ZnInGaO4 [R3m, No. 160], O vacancy, ordered model, O site with 1 Ga and 3 Zn neighbors, q = +2, defect density 1e20 cm⁻³, without phonon-carrier scattering; PBEsol (partly with r²SCAN force constants) + T-matrix and Boltzmann transport (remark: the same calculation in r2SCAN missed its lab check on dopants that give free carriers; the defect's scattering is probably a little low; the real, disordered material conducts heat much less well; a lower structure may have been missed; this charge state may not be the stable one); mean phonon-defect scattering rate (0.5 THz): 0.063 ns⁻¹; mean phonon-defect scattering rate (1 THz): 1.0 ns⁻¹; mean phonon-defect scattering rate (1.5 THz): 5.8 ns⁻¹; mean phonon-defect scattering rate (2 THz): 55 ns⁻¹
α-Ga2O3 [R-3c], Cl on O's site, charge +1, no free-carrier scattering, 1e20 defects/cm³; r²SCAN + T-matrix and Boltzmann transport (remark: this method missed its lab check on dopants that give free carriers; the defect's scattering is probably a little low); mean phonon-defect scattering rate (1.5 THz): 0.90 ns⁻¹; mean phonon-defect scattering rate (2 THz): 3.3 ns⁻¹; mean phonon-defect scattering rate (3 THz): 45 ns⁻¹; mean phonon-defect scattering rate (4 THz): 83 ns⁻¹; mean phonon-defect scattering rate (6 THz): 75 ns⁻¹; mean phonon-defect scattering rate (8 THz): 100 ns⁻¹
zinc-blende SiC, manganese interstitial, 1 × 10^20 defects per cm^3, each with charge +2 and 5 unpaired electrons, no phonon scattering by free carriers; HSE06 (partly with r²SCAN force constants) + T-matrix and Boltzmann transport (remark: the same calculation in r2SCAN missed its lab check on dopants that give free carriers; the defect's scattering is probably a little low; leaves out scattering by the defect's spin or reorientation); mean phonon-defect scattering rate (2 THz): 0.38 ns⁻¹; mean phonon-defect scattering rate (3 THz): 2.5 ns⁻¹; mean phonon-defect scattering rate (4 THz): 12 ns⁻¹; mean phonon-defect scattering rate (6 THz): 190 ns⁻¹; mean phonon-defect scattering rate (8 THz): 150 ns⁻¹; mean phonon-defect scattering rate (12 THz): 140 ns⁻¹
zinc-blende InAs, cadmium substitutional on indium, charge state -1, free-carrier scattering neglected, defect concentration 1 × 10²⁰ cm⁻³; HSE06 (partly with r²SCAN force constants) + T-matrix and Boltzmann transport (remark: the same calculation in r2SCAN missed its lab check on dopants that give free carriers; the defect's scattering is probably a little low); mean phonon-defect scattering rate (0.5 THz): 0.014 ns⁻¹; mean phonon-defect scattering rate (1 THz): 0.52 ns⁻¹; mean phonon-defect scattering rate (1.5 THz): 21 ns⁻¹; mean phonon-defect scattering rate (2 THz): 16 ns⁻¹
cubic diamond (C), strontium substitutional, 1 × 10^20 defects per cm^3, each with charge +1 and 3 unpaired electrons, no phonon scattering by free carriers; PBEsol (partly with r²SCAN force constants) + T-matrix and Boltzmann transport (remark: the same calculation in r2SCAN missed its lab check on dopants that give free carriers; leaves out scattering by the defect's spin or reorientation; from a small supercell, whose images affect the defect strongly); mean phonon-defect scattering rate (4 THz): 240 ns⁻¹; mean phonon-defect scattering rate (6 THz): 210 ns⁻¹; mean phonon-defect scattering rate (8 THz): 47 ns⁻¹; mean phonon-defect scattering rate (12 THz): 74 ns⁻¹; mean phonon-defect scattering rate (16 THz): 150 ns⁻¹; mean phonon-defect scattering rate (24 THz): 150 ns⁻¹
ZnTe [F-43m, No. 216], aluminum substitutional on zinc, charge state +1, free-carrier scattering neglected, defect concentration 1 × 10²⁰ cm⁻³; PBEsol (partly with r²SCAN force constants) + T-matrix and Boltzmann transport (remark: the same calculation in r2SCAN missed its lab check on dopants that give free carriers; the defect's scattering is probably a little low); mean phonon-defect scattering rate (0.5 THz): 0.023 ns⁻¹; mean phonon-defect scattering rate (1 THz): 0.62 ns⁻¹; mean phonon-defect scattering rate (1.5 THz): 11 ns⁻¹; mean phonon-defect scattering rate (2 THz): 23 ns⁻¹